Simulation summary

According to GGA-PBEsol, Pd_{Pt} in VRuFePt (Pmmm) (1/8 substitution) (remark: doubtful) has a density of states within about 0.4 eV of the Fermi energy of 0.887 states/eV per atom, a DOS spin polarization near EF of -18.70 %, a total spin moment ms of the cell of 11.51 μB and a maximum site-projected spin moment of 1.914 μB.
At the r²SCAN level, neutral V_{Sr} (7-fold site) in Sr₈In₂P (P1̄) (33-atom simulation cell) shows a density of states within about 0.4 eV of the Fermi energy of 0.820 states/eV per atom.
According to GGA-PBEsol, a neutral Mn-on-Co antisite in Mn2CoPtNi2Al2 (P-4m2) (32-atom cell) (remark: doubtful) has a density of states within about 0.4 eV of the Fermi energy of 0.577 states/eV per atom, a DOS spin polarization near EF of 10.21 %, a total spin moment ms of the cell of 29.74 μB and a maximum site-projected spin moment of 3.189 μB.
According to r²SCAN, Mo_{Nb} in Nb₂Pd (Fmmm) (1/18 substitution) has a density of states within about 0.4 eV of the Fermi energy of 0.682 states/eV per atom.
At the HSE level, Mg substituting for Ti in Ti6PdSb (Pm-3) (8.33% Mg) shows a density of states within about 0.4 eV of the Fermi energy of 0.706 states/eV per atom.
At the DFT-LDA level, Mg_{Co} in Co₂ZrSi₂ (I4/mmm) (1/10 substitution) shows a density of states within about 0.4 eV of the Fermi energy of 0.609 states/eV per atom.
At the GGA-PBEsol level, Sc_{Ta} in A15 Ta₃Au (16.7% Sc substitution) shows a density of states within about 0.4 eV of the Fermi energy of 0.851 states/eV per atom.
According to GGA-PBEsol, Zn_{In} in Ni₃InN (Pm3̄m) (1/8 substitution) has a density of states within about 0.4 eV of the Fermi energy of 0.496 states/eV per atom.
According to HSEsol, Mg₄Pt₅Al (P4/mmm) has a density of states within about 0.4 eV of the Fermi energy of 0.203 states/eV per atom.
At the v2-sregTM level, neutral V_{Ag} in TiAgAl₂ (I4̄m2) (36-atom simulation cell) shows a density of states within about 0.4 eV of the Fermi energy of 0.800 states/eV per atom.
According to DFT-LDA, Ba₂Mg₃In₄Al (C222) has a density of states within about 0.4 eV of the Fermi energy of 0.467 states/eV per atom.
At the mBEEF level, Hf substituting for Ta (8-fold site) in Ta4Al3 (P6/mmm) (1 in 16) shows a density of states within about 0.4 eV of the Fermi energy of 0.724 states/eV per atom.
At the HSE level, SnGe₁₁ (Pm) shows a density of states within about 0.4 eV of the Fermi energy of 0.020 states/eV per atom.
At the HSE level, neutral V_{Rh} in TaRh (P4/nmm) (32-atom simulation cell) shows a density of states within about 0.4 eV of the Fermi energy of 0.613 states/eV per atom.
According to r²SCAN+SOC, MoReS₃Te (Pm) has a density of states within about 0.4 eV of the Fermi energy of 0.408 states/eV per atom.
According to r²SCAN+SOC, Sc_{Zr} (next to 8 In, 1 Mg and 3 Zr) in MgZr₅In₆ (P1̄) (1/10 substitution) has a density of states within about 0.4 eV of the Fermi energy of 0.550 states/eV per atom.